Crystal & Symmetry & Method & Remark & Mixing enthalpy with respect to Immm Nb$_2$Co$_2$Al and Immm Nb$_2$Ru$_2$Al [meV atom⁻¹] \\
\hline
Al$_2$Co$_3$Nb$_4$Ru & C2, No. 5 & optB88-vdW & doubtful: it includes the strain energy of another functional's geometry & -0.382 \\
Nb4CoRu3Al2 & C2 & optB88-vdW & doubtful: it includes the strain energy of another functional's geometry & 4.577 \\